* Al2SbO6 in P4_2/mnm: r2SCAN average volume per atom 9.8 Å^3/atom
* LiPbInCl6 in P-31c: r²SCAN+rVV10 avg. Bader charge (Li) 0.91 e, avg. Bader charge (Pb) 1.38 e, avg. Bader charge (In) 1.76 e, avg. Bader charge (Cl) -0.68 e
* double perovskite Ca2CoTeO6: HSE06 calculated Eg 3.61 eV
* RbZnInAs2 in C2/m: HSE06 calculated Eg 1.07 eV
* MgHf4InC2 in P-6m2: r2SCAN avg. Bader charge (Mg) 1.12 e, avg. Bader charge (Hf) 1.11 e, avg. Bader charge (In) -0.92 e, avg. Bader charge (C) -2.32 e
* MnRh2Te2Se2 in C2/m: r2SCAN modulus of the Mn atomic spin moment with SO coupling 4.22 μB
* YWN3 in Pmc2_1: r2SCAN mh* (∥ c) 0.76 mₑ, b-axis hole effective mass 1.2 mₑ, hole effective mass along [100] 2.3 mₑ
* Sc6CuSb2 in P-62m: r2SCAN 3d-projected electron count per Sc site in the occupied bands 1.9, centre of gravity of the occupied Sc 3d states with respect to the Fermi energy -1.58 eV, 3d-projected electron count per Cu site in the occupied bands 9.6, centre of gravity of the occupied Cu 3d states with respect to the Fermi energy -3.46 eV, 5s-projected electron count per Sb site in the occupied bands 1.6, centre of gravity of the occupied Sb 5s states with respect to the Fermi energy -10.20 eV
* KNiInF6 in P-31c: r²SCAN+U mn* parallel to the (001) plane 0.62 mₑ, me* along c 0.78 mₑ
* rhenium pentafluoride in C2/c: r²SCAN+rVV10 electron effective mass along [100] 9.8 mₑ, me*[010] 15 mₑ
* Na2Mn2(C2O4)(SO3)2·2H2O in C2/c: r²SCAN+U+rVV10 absolute value of the nuclear quadrupole coupling constant of manganese 17.3 MHz, frequency of the uppermost Mn NQR line 5.08 MHz, Vzz at the C nucleus 3.73 ×10²¹ V/m², asymmetry parameter η of the C EFG tensor 0.28, Vzz at the S nucleus -21.3 ×10²¹ V/m², asymmetry parameter η of the S EFG tensor 0.07
* Cr4GeS8 in F-43m: r2SCAN shear elastic modulus 39.9 GPa, Young's modulus E 98.8 GPa, Poisson ratio 0.24, mass density 3.71 g/cm^3, bulk modulus 63.3 GPa, A^U 0.18
* YPd4Sn in Pbam: r2SCAN intraband plasma frequency 4.09 eV, root-mean-square Fermi velocity 4.89 ×10⁵ m/s, ρλ 16.0 ×10⁻¹⁶ Ω m², smallest intraband plasma frequency 3.29 eV, ħω_p (max) 4.68 eV, ρ × λ (best axis) 12.6 ×10⁻¹⁶ Ω m²
* Zr2Ni2Zn3 in C2/m: r2SCAN intraband plasma frequency 3.69 eV, root-mean-square Fermi velocity 3.72 ×10⁵ m/s, ρλ 15.0 ×10⁻¹⁶ Ω m², smallest intraband plasma frequency 2.91 eV, ħω_p (max) 4.60 eV, ρ × λ (best axis) 10.7 ×10⁻¹⁶ Ω m²
* Ba4MgTa10O30 in Imm2: r2SCAN avg. Bader charge (Ba) 1.65 e, avg. Bader charge (Mg) 1.78 e, avg. Bader charge (Ta) 3.06 e, avg. Bader charge (O) -1.30 e
* Ag2Au3Ga in C2/c: r2SCAN reflectivity for light of wavelength 450 nm 57 %, reflectivity for light of wavelength 550 nm 81 %, reflectivity for light of wavelength 633 nm 85 %, reflectivity for light of wavelength 650 nm 85 %
* LiScPo2 in P-3m1: HSE06 calculated Eg 0.98 eV
* CrSbS2 in P2_1/m: r2SCAN modulus of the Cr atomic spin moment with SO coupling 2.66 μB
* Sc3HfRh4 in R-3m: r2SCAN avg. Bader vol. (Sc) 10.1 Å3, avg. Bader vol. (Hf) 13.2 Å3, avg. Bader vol. (Rh) 22.7 Å3
* BiMn2O5 in Pbam: r²SCAN+U shifted to the HSE06 gap calculated absorption threshold measured from the band-gap energy 0.13 eV, lowest photon energy with direct absorption coefficient α_dir ≥ 10 μm⁻¹ 2.94 eV, α_direct at λ = 589 nm 0.00 per μm, ideal solar cell efficiency for a 0.5 μm thick absorber with direct absorption only 8.7 %
* Rh2CuZn8 in Immm: r2SCAN 4d-projected electron count per Rh site in the occupied bands 8.9, centre of gravity of the occupied Rh 4d states with respect to the Fermi energy -2.45 eV, 3d-projected electron count per Cu site in the occupied bands 9.8, centre of gravity of the occupied Cu 3d states with respect to the Fermi energy -3.52 eV, 3d-projected electron count per Zn site in the occupied bands 10, centre of gravity of the occupied Zn 3d states with respect to the Fermi energy -7.59 eV
* Pd8Zn2In in C2/m: r2SCAN average volume per atom 15.0 Å^3/atom
* Th2Fe17 in R-3m: r2SCAN thorium site moment -0.46 μB
* GdBiO3 in R-3: r2SCAN bulk modulus K 75 GPa